Computed values

DFT-r2SCAN gives Cu6SiGe in Pmm2 (-3% uniaxial strain along [100]) a DOS near E_F (about ±0.2 eV) of 0.263 states/eV per atom, a strain energy of 6.079 meV atom⁻¹ and a uniaxial stress (tension positive) of -5.368 GPa.